Formula; Space group; Case; Method; Result
orthorhombic LaTiO3; Pnma; -1.6% uniaxial strain along [001]; PET-OMAD-S (machine-learned potential); "E_strain 1.440 meV/atom; axial stress under uniaxial loading (tensile positive) -2.455 GPa"
SbAlBr6; C2/m; -; HSE06+D3; "crystallographic density D_x 3.505 g/cm^3; mean nearest-neighbour distance 2.371 angstrom; a-axis length 15.04 angstrom; cell parameter along the b axis 12.44 angstrom; c 6.894 angstrom; angle β between the conventional lattice vectors a and c 112.6 °"